Simulation summary

Compound & Space group & Method & Result \\
\hline
C₁₂H₁₃NO₃RuSi & P-1, #2 & r2SCAN+rVV10 shifted to the HSE06 gap & refractive index n at 32° from [100] (λ = 589 nm) 1.80; 589 nm refractive index along an indicatrix axis inclined at 52° to b 1.89; RI at 589 nm (37° from the c axis) 1.96 \\
Sc₄MgZn₃ & P4/mmm, #123 & r2SCAN meta-GGA & Sc 3d projected DOS at the Fermi level (states/eV per Sc atom) 1.26; Zn 3d projected DOS at the Fermi level (states/eV per Zn atom) 0.022 \\